Q: What does r2SCAN+U give for Ta$_2$CrBa$_3$O$_9$ [C2/m]?
A: The distance to the next valence band of its spin is 0.98 eV.